amorphous Hf95Ge5 oxide was studied in r2SCAN+rVV10 (remark: a learned potential made the glass), where its mass density (ρ) equals 9.234 g/cm3, its Young's modulus E equals 143 GPa, its average number of nearest neighbors per cation equals 6.29, its mean nearest-neighbour bond distance equals 2.094 angstrom and its energy of formation equals -3.63 eV atom⁻¹.